Computed values

ZrO2 (space group P42/nmc), tetragonal structure, in shear on (010) along [100], other stresses relaxed; r²SCAN (remark: past the first instability in r2SCAN); Zr-O bond length (most elongated bond of this type) under a shear strain of 22.8%: 2.906 Å; Zr-O bond length (most elongated bond of this type) under a shear strain of 24.5%: 3.084 Å